First-principles data

r2SCAN on HSE06 geometries run on h-BN (P6_3/mmc), interstitial H (H_i), at the measured lattice, charge 0, spin 1/2, about C3v symmetry, nucleus: N with 3 B at 1.44 to 1.48 Å, 2.13 Å from the atom with the most spin, mean of 3 alike (remark: this charge is never the stable one) finished: ¹⁴N NQCC = 0.60 MHz, ∫(ρ↑ − ρ↓) dV over the atom's Voronoi cell = 0.115 electrons
LAK on r2SCAN geometries run on low-density amorphous structure of InGaZnO4 at 5.24 grams per cubic centimetre, O atom (bonded to 2 Ga and 1 Zn; 2.74 Å from the defect) at an O vacancy (charge 0; the missing O was bonded to 2 In and 2 Zn; nearest metals In at 2.1 Å, In at 2.1 Å, Zn at 2.5 Å, Zn at 2.6 Å and Ga at 3.7 Å) (remark: such values missed their lab check; a learned potential made the glass; includes a lasting rearrangement of the glass; the sign means little, as η is near 1) finished: electric quadrupole coupling constant C_Q of the O-17 nucleus = -3.62 MHz